Calculated properties

Task: estimate the r2SCAN result for an O atom (bonded to 1 In and 2 Ga; 3.21 Å from the defect) at an O vacancy holding one H (charge +1; as H on metal; the missing O was bonded to 2 In, 1 Ga and 1 Zn; nearest metals Ga at 1.8 Å, In at 2.2 Å, In at 2.3 Å, Zn at 2.4 Å and In at 3.6 Å) in amorphous InGaZnO4 (cooled at 270 K/ps) (remark: not checked against measurements; a learned potential made the glass; without the cell's charged background, about 0.2 eV higher per unit of positive charge; with the core hole its sign may differ).
Answer: initial-state O 1s core-level binding energy shift relative to the O average in the defect-free film 0.15 eV and initial-state ΔBE(O 1s) vs. the same atom without the defect 0.06 eV